- scission of TiHBr$_3$* into TiBr$_3$* and H* on γ-TiAl(110) terminated by Al: r²SCAN+rVV10//rev-vdW-DF2 (remark: this method puts whole depositions too far uphill; the energy of spin polarization is rev-vdW-DF2's; the slab's lower magnetic state isn't used) Δ$_r$E for separately adsorbed species -0.03 eV
- a-Si$_3$N$_4$ with 4.3×10¹⁴ cm⁻² NH$_2$ and 4.3×10¹⁴ cm⁻² NH versus a-SiO$_2$ with 4.1×10¹⁴ cm⁻² OH, initial uptake of Mo(CO)6 with no inhibitor, at 10 Pa precursor: transition-state theory on HSE06-D3(BJ)//r²SCAN+rVV10 (no better than guessing on published processes) (remark: r2SCAN+rVV10 missed its lab check on sticking probabilities; first steps on ideal surfaces, not a film's selectivity; one patch of a glass that a learned potential made; the slab has a lower form; this approach missed its lab check on selectivity) log10 of the relative uptake rate, Si$_3$N$_4$ vs. SiO$_2$, at 150 °C -2.7, log10 of the relative uptake rate, Si$_3$N$_4$ vs. SiO$_2$, at 250 °C -2.1, log10 of the relative uptake rate, Si$_3$N$_4$ vs. SiO$_2$, at 350 °C -1.8
- a-Ga-Zn-O (cation ratio Ga:Zn = 1:1), Zn atom (neighbours O at 2.02, 2.02, 2.08, 2.10 and 2.12 Å; nearest metal Ga at 2.90 Å; 4.94 Å from the defect) at an O vacancy (charge +1; the missing O was bonded to 2 Ga and 1 Zn; nearest metals Ga at 1.6 Å, Ga at 1.8 Å, Zn at 2.5 Å, Ga at 3.0 Å and Zn at 3.3 Å): DFT (r2SCAN) (remark: not checked against measurements; a learned potential made the glass; the isotropic part lacks core polarization; this form is never the stable one in HSE06) Fermi contact term a$_{iso}$ for ⁶⁷Zn 9.0 MHz, principal ⁶⁷Zn HFCC (smallest in magnitude) 7.8 MHz, principal value of A(⁶⁷Zn) with the second-largest magnitude 8.6 MHz, ⁶⁷Zn HFC tensor principal value of greatest magnitude 10.5 MHz
- SiPh(OMe)3 adsorbed on amorphous Si3N4 with 4.3 NH2 and 4.3 NH per nm², 0.43 intact molecules per nm²: rev-vdW-DF2//r²SCAN+rVV10 (remark: not checked against measurements; one small patch, and a learned potential made the glass; the surface is metastable, as it has a lower form) E$_{ad}$ (negative values indicate attraction to the surface) -0.94 eV
- AlF$_3$ (amorphous), reaction Al* + F* + C2H6(g) → Al(C2H5)* + HF(g) at a top Al atom (originally bonded to 5 F), 1.39 nm^2 surface supercell: RPBE//r²SCAN+rVV10 (remark: not checked against measurements; one site of one small amorphous model) reaction energy ΔE for taking up the ligand 1.96 eV
- SiOCH, modeled as methylated amorphous SiO$_2$ with 2.8 Si-CH$_3$ and 1.4 OH per nm², MoOF4 adsorbed, at a gas pressure of 10 Pa, in a 1.45 nm² simulation cell: transition-state theory on r²SCAN+rVV10 (remark: not checked against measurements; one patch of a glass that a learned potential made; the slab may have a lower form) common logarithm of the fraction of sites occupied by the intact molecule at equilibrium at 250 °C, disregarding reactions -5.1
- WSi2 (I4/mmm), Au migration by the vacancy mechanism, on W's site, paired with a vacancy of W: RPBE on r²SCAN geometries (remark: not checked against measurements; an upper bound; activation energies built on it missed their lab check) E$_m$ in the (001) plane 6.40 eV, upper bound on the 3D migration barrier 7.40 eV, peak energy of the highest impurity–vacancy exchange step, measured from the most strongly bound impurity–vacancy pair 2.00 eV
- low-density a-InGaZnO$_4$ (ρ = 4.75 g/cm³), In atom (neighbours O at 2.05, 2.09, 2.10 and 2.16 Å; H at 2.25 Å; nearest metal Ga at 3.23 Å; 2.25 Å from the defect) at an O vacancy holding one H (charge 0; as H on metal; the missing O was bonded to 2 In and 1 Ga; nearest metals Ga at 1.6 Å, In at 2.3 Å, In at 3.2 Å, Ga at 3.3 Å and In at 3.6 Å): DFT (r2SCAN) (remark: a learned potential made the glass; this form is never the stable one in HSE06) s-channel spin population in the atom's projector augmented-wave sphere 0.010 electrons, α minus β p-electron population in the atom's PAW sphere 0.006 electrons, on-site d spin population (PAW sphere) 0.001 electrons
- gas-phase reaction IrCp(CO)2 → IrCp(CO) + CO: r²SCAN-D4//PBE0-D3(BJ) (remark: not checked against measurements; a ground state's spin is unsure) bond-breaking enthalpy at 298 K 299.6 kJ/mol
- SiO$_2$ on strained Si$_{0.5}$Ge$_{0.5}$(001) lattice-matched in plane to Si, Si atom (bonded to 4 O at 1.61 to 1.62 Å; 5.9 Å into the amorphous SiO2 from the interface) in a stack: hybrid DFT (HSE06) (remark: one small model of the interface; the alloy is an ordered stand-in) ground-state intrinsic atomic orbital charge q$_{IAO}$ of Si 1.85 e
- reaction of NbF$_5$ with Si$_2$Cl$_6$ to form Nb(SiCl$_3$)F$_4$ and SiCl$_3$F in the gas phase: PW6B95-D3(BJ)//ωB97X-D3(BJ) (remark: not checked against measurements) H(TS) − H(separated reactants) at 298 K on the singlet (S = 0) surface 107.8 kJ/mol
- the reaction cyclo[CH(SiH3)CHCHCHCH]* → cyclo[CH(SiH2)CHCHCHCH]* + H* on Ni/Si-terminated NiSi(111): harmonic transition-state theory on r²SCAN+rVV10//rev-vdW-DF2 (remark: the same calculation in rev-vdW-DF2 missed its lab check on barriers; no saddle, as the path falls straight to the products) log₁₀ of the forward rate constant k$_f$ (s⁻¹) at 200 °C 9.9, log₁₀ of the forward rate constant k$_f$ (s⁻¹) at 300 °C 10.4, log₁₀ of the forward rate constant k$_f$ (s⁻¹) at 400 °C 10.8, log10 of the site-normalized backward rate constant in s⁻¹ at unit coverages, 300 °C 1.5, log10 of the probability of reaction per surface impingement from the gas at 300 °C 0.0
- the gas-phase dissociative electron attachment e⁻ + HfCl4(NH3) → HfCl3(NH3) + Cl⁻: B2GP-PLYP-D3(BJ)//ωB97X-D3(BJ) (remark: not checked against measurements) 0 K thermochemical limit for the reaction 1.73 eV
- Al3Ti (I4/mmm), D022 structure: RPBE on rescaled r²SCAN geometries (remark: not checked against measurements) area-normalized bulk ballistic conductance G$_{bal}$/A along [1-1-1] at 300 K 0.503 ×10¹⁵ S/m²
- surface reaction H$_2$* + Cl* → HCl* + H* on the Co/Si-terminated CoSi(100) surface: optB88-vdW//rev-vdW-DF2 (remark: the same calculation in rev-vdW-DF2 missed its lab check; no saddle was found on the path; the top lies below the separated reactants or products) energy of the highest point on the proposed path relative to the reactants adsorbed separately 1.12 eV
- α-GaN, vacancy–Sc defect pair (V$_{\mathrm{Ga}}$–Sc$_{\mathrm{Ga}}$), total magnetization (μB): 2 for q = -1, 1 for q = -2: HISS configuration-coordinate difference ΔQ between the q = -1 and q = -2 equilibrium geometries 1.77 amu^½ Å, max. atomic displacement, -1/-2 0.11 Å